First-principles data

Au₆LiAg in Cmmm was studied in AM05 (remark: doubtful: it includes the strain energy of another functional's geometry), where its alloy formation enthalpy from the I4/mmm parent compounds Au₃Ag and Au₃Li equals 2.925 meV per atom.